DFT results

Q: What does HSE06 hybrid DFT give for rhombohedral InZnAsSe (space group No. 160) (under biaxial strain of +4.5% in the (0001) plane)?
A: The perpendicular strain ε⊥ along the (0001) normal is -2.424 %.

Q: What does DFT (PBEsol) give for trigonal Gd₂CN₂O₂ (space group No. 164) (under biaxial strain of -0.75% in the (0001) plane)?
A: The perpendicular strain ε⊥ along the (0001) normal is 0.587 %.

Q: What does DFT (PBEsol) give for hexagonal barium nickelate (BaNiO₃) (space group No. 186) (under biaxial strain of +1.5% in the (0001) plane)?
A: The perpendicular strain ε⊥ along the (0001) normal is -0.369 %.

Task: estimate the r2SCAN meta-GGA result for trigonal Li₁₄P₂N₆O₃ (space group No. 147) (under biaxial strain of -2.4% in the (0001) plane).
Answer: perpendicular strain ε⊥ along the (0001) normal 1.411 %

Q: What does r2SCAN+D3(BJ) give for hexagonal niobium diselenide (NbSe₂) (space group No. 194) (under biaxial strain of -1% in the (0001) plane)?
A: The perpendicular strain ε⊥ along the (0001) normal is 0.502 %.

Q: What does HSE06 hybrid DFT give for trigonal Mg₇CdS₆Se₂ (space group No. 156) (under biaxial strain of +2% in the (0001) plane)?
A: The perpendicular strain ε⊥ along the (0001) normal is -1.542 %.

Task: estimate the r2SCAN meta-GGA result for BaPb3 (space group R-3m) (+1.6% biaxial strain in the (0001) plane).
Answer: perpendicular strain ε⊥ along the (0001) normal -0.913 %

Task: estimate the r2SCAN+rVV10 result for ZnSnSSe (space group P63mc) (+0.5% biaxial strain in the (0001) plane).
Answer: perpendicular strain ε⊥ along the (0001) normal -0.330 %